Calculations on CoRuMo (Amm2, No. 38) (+1% biaxial strain in the (001) plane) with r2SCAN yield an electronic DOS in a window of about ±0.2 eV centered on the Fermi energy of 0.975 states/eV per atom, a strain energy per atom of 4.236 meV/atom and a mean biaxial stress (tension positive) of 5.078 GPa. With HSE06, we obtain for FeTi$_2$N (R$\bar{3}$m, No. 166) a calculated band gap of 0.00 eV. With PBEsol, we obtain for Ru$_3$NiW (Cm, No. 8) an E$_{form}$ of 0.03 eV atom⁻¹. With LDA (VWN), we obtain for Zr$_4$C (Pm$\bar{3}$m, No. 221) a calculated band gap of 0.00 eV. Calculations on IrGe (Pnma, No. 62) (at 12 GPa) with r2SCAN yield a reflectance (589 nm) of 38.61 %, a n(589 nm) of 3.639, an absorption index k at 589 nm of 1.480, a n(193 nm) of 2.672 and an absorption index k at 193 nm of 2.248. Calculations on KSe$_3$ (C2, No. 5) with mBEEF yield an E$_{form}$ of -0.58 eV atom⁻¹. Calculations on Ir$_3$V$_3$Ge$_2$Si (P$\bar{6}$2m, No. 189) with r2SCAN yield a volume per atom of 14.5 A^3/atom. With r2SCAN, we obtain for In$_3$CuLu$_4$ (P4/mmm, No. 123) (+0.8% biaxial strain in the (001) plane) a strain perpendicular to the (001) plane of -0.802 %. Calculations on PbMo$_3$Nb$_3$Ge (R3, No. 146) with HSE06 (remark: without LO-TO splitting) yield a highest-frequency Γ mode without LO–TO splitting of 242 cm-1. With HSE06, we obtain for WZnCa$_2$O$_6$ (I4/m, No. 87) a calculated band gap of 4.55 eV. Calculations on Bi$_2$PrZn$_3$ (P$\bar{3}$m1, No. 164) (+3.6% biaxial strain in the (0001) plane) with r2SCAN yield a calculated band gap of 0.00 eV. With r2SCAN+D3(BJ), we obtain for YCl$_3$ (yttrium chloride) (Pmmn, No. 59) an absorption edge at α = 10 μm⁻¹ of 4.895 eV, a reflectance (589 nm) of 9.604 %, a n(589 nm) of 1.898, an absorption index k at 589 nm of 0.000, a n(193 nm) of 2.153 and an absorption index k at 193 nm of 0.791.